At the HSE06+D3(BJ) level, Cs3Rb2Br2I3 [I4/mmm] (+2.4% uniaxial strain along [001]) shows a theoretical minimum direct band gap of 4.744 eV.
At the GLLB-SC level, ordered MoSe0.75Te1.25 [Pm] shows a theoretical minimum direct band gap of 1.220 eV.